Calculated properties

Crystal	System	Method	Remark	In 3d core-level binding energy shift relative to the In average in the defect-free film [eV]
a-InGaZnO4 (cooling rate 270 K/ps)	In atom (with a share of the trapped electrons; neighbours O at 2.10, 2.11, 2.17 and 2.18 Å; nearest metal In at 2.86 Å; 2.38 Å from the defect) at an O vacancy holding one H (charge -1; as H on metal; the missing O was bonded to 2 In and 1 Ga; nearest metals In at 1.8 Å, Ga at 2.1 Å, In at 2.4 Å, In at 3.5 Å and Ga at 3.5 Å)	HSE06 ΔSCF on r2SCAN geometries	not checked against measurements; a learned potential made the glass; it may ionize in a larger cell; metals trap two of the electrons, and in HSE06 such forms are almost never as stable as charge +1; without the cell's charged background, about 0.2 eV higher per unit of positive charge	-0.68